Computed values

We ran HSE06+D3 on C₇H₄Cl₂O (P2₁) (remark: doubtful) and found that its hole mass (harmonic mean over directions) is 2.780 m_e. When CsKInBi (R3m) (at 2 GPa) is calculated with DFT-r2SCAN, the hole mass (harmonic mean over directions) is 0.651 m_e. We ran DFT (LDA) on As1 H1 In1 Rb1 (P6₃mc) and found that its hole mass (harmonic mean over directions) is 0.212 m_e, its shear modulus (Hill average) is 21.13 GPa, its Young's modulus (Hill average) is 52.62 GPa, its elastic constant C11 is 73.98 GPa and its elastic constant C12 is 30.85 GPa. When Ba2 Br6 Sr1 (P-62m) is calculated with r2SCAN+D3(BJ), the hole mass (harmonic mean over directions) is 1.069 m_e. When CaZn3Se3Te (R3m) is calculated with DFT-r2SCAN, the hole mass (harmonic mean over directions) is 0.317 m_e. When Cl1 Gd1 La2 O4 (P4/mmm) is calculated with DFT-PBEsol, the hole mass (harmonic mean over directions) is 1.512 m_e, the elastic constant C11 is 155.4 GPa, the elastic constant C12 is 56.66 GPa, the elastic constant C13 is 19.99 GPa, the elastic constant C33 is 72.72 GPa and the elastic constant C44 is -3.40 GPa. We ran DFT-r2SCAN on O6 Sc2 Sr3 (I4/mmm) and found that its hole mass (harmonic mean over directions) is 1.300 m_e. When F6 N1 O2 P1 (C2/m) (-1% biaxial strain parallel to (001)) is calculated with r2SCAN+D3(BJ) (remark: doubtful), the hole mass (harmonic mean over directions) is 8.838 m_e. We ran rVV10 on C₉H₁₄Cl₆N₂O₄ (P2₁) (remark: doubtful) and found that its hole mass (harmonic mean over directions) is 7.632 m_e. We ran DFT-r2SCAN on C12H9NOS2 (P21/c) and found that its hole mass (harmonic mean over directions) is 1.916 m_e. When Cd3 Mg1 S2 Se2 (R3m) is calculated with DFT-PBEsol, the hole mass (harmonic mean over directions) is 0.281 m_e, the shear modulus (Hill average) is 16.28 GPa, the Young's modulus (Hill average) is 44.46 GPa, the elastic constant C11 is 82.25 GPa and the elastic constant C12 is 43.89 GPa. We ran TASK on As1 B2 P1 (I-42d) ([001] axis strained uniaxially by +1.6%) and found that its hole mass (harmonic mean over directions) is 0.217 m_e. When Al5 As3 Se3 (Pmm2) is calculated with SCAN+rVV10, the hole mass (harmonic mean over directions) is 0.975 m_e. We ran DFT-PBEsol on Cl6 Na3 Sc1 (R3) (in the unit cell of Na₃LuCl₆) (remark: doubtful) and found that its hole mass (harmonic mean over directions) is 5.180 m_e. When Al2 As1 Ga1 In1 P3 (Pm) is calculated with DFT-PBEsol, the hole mass (harmonic mean over directions) is 0.287 m_e. We ran DFT-r2SCAN on TaNbN2 (Pc) and found that its hole mass (harmonic mean over directions) is 0.193 m_e. When C₆H₄ClNO₂ (P1) (2 GPa) is calculated with r2SCAN+D3(BJ) (remark: doubtful), the hole mass (harmonic mean over directions) is 3.450 m_e. We ran vdW-DF-C09 on Cd4 Mg1 Te5 (R3m) and found that its hole mass (harmonic mean over directions) is 0.198 m_e. We ran DFT-PBEsol on Pb5S2SeTe2 (R-3m) and found that its hole mass (harmonic mean over directions) is 0.111 m_e. We ran DFT-PBEsol on Al1 K1 Se2 (C2/c) and found that its hole mass (harmonic mean over directions) is 1.046 m_e. When C₁₀H₇As₃ (P-1) is calculated with rVV10, the hole mass (harmonic mean over directions) is 1.062 m_e, the shear modulus (Hill average) is 3.81 GPa, the Young's modulus (Hill average) is 10.32 GPa and the Poisson's ratio (Hill average) is 0.352. When C₃H₃N₇O₃ (P-1) (+0.8% biaxial strain parallel to (100)) is calculated with rVV10 (remark: doubtful), the hole mass (harmonic mean over directions) is 3.885 m_e. When Al1 B2 Ga2 P5 (R3m) ([0001] axis strained uniaxially by +1%) is calculated with DFT-PBEsol, the hole mass (harmonic mean over directions) is 0.310 m_e, the energy relative to the unstrained cell is 1.162 meV/atom and the uniaxial stress, positive in tension is 2.286 GPa. When Au1 Ge1 In1 S2 Se2 (C2) ([100] axis strained uniaxially by -0.8%) is calculated with GLLB-SC, the hole mass (harmonic mean over directions) is 0.338 m_e.